At the r2SCAN+rVV10 level, Cu(OH)Br (space group P2₁/c) shows a net magnetic moment of 0.0 μB/atom.
At the DFT (r2SCAN) level, SrMgPF (space group Cmcm) shows a density of 2.93 g/cm³, an energy above competing phases of 233 meV/atom and a cohesive energy of 4.02 eV/atom.
According to DFT (r2SCAN), SrCaSc₂O₅ (space group Cmcm) has a volume of 13 Å³/atom.
At the DFT (r2SCAN) level, cubic Laves phase CaIr₂ shows a net magnetic moment of 0.1 μB/atom.